Calculated properties

Al₄O₃(AsO₄)₂ (R32) by r2SCAN+D4 => net spin moment 0.00 Bohr magnetons per atom